Calculated properties

crystal & symmetry & case & functional & remark & result \\
\hline
La$_2$Pd$_4$GaAl$_3$ & #21 & neutral Al-site vacancy (4-fold site), simulation box of 30 atoms & DFT (PBEsol) & - & density of states within about 0.4 eV of the Fermi level 0.682 states/eV per atom \\
CaLa$_9$Y$_2$ & #123 & neutral Y-site vacancy, simulation box of 24 atoms & r2SCAN+SOC & - & density of states within about 0.4 eV of the Fermi level 1.423 states/eV per atom \\
Y$_{21}$Se$_{12}$Cl$_2$ & #2 & intermediate pair configuration & r2SCAN+rVV10 & - & density of states within about 0.4 eV of the Fermi level 0.667 states/eV per atom; interaction energy of the pair (negative for attraction) 0.075 eV \\
Cr$_4$Ga & #87 & vanadium dopant on a Cr site, 12.5% V doping & mBEEF & doubtful: the average over energy may be far from the value at the Fermi level itself, and can even change the other way & density of states within about 0.4 eV of the Fermi level 0.705 states/eV per atom \\